With SevenNet-l3i5 (machine-learned potential), we obtain for K2PbSnO3 (C2) a bulk modulus B of 19 GPa.

Calculations on SnSi5C6 (P3m1) (biaxial ε∥ = -1.5%, (0001) plane) with GFN1-xTB (tight binding) yield a direction-averaged hole mass mh (harmonic mean) of 1.310 m₀.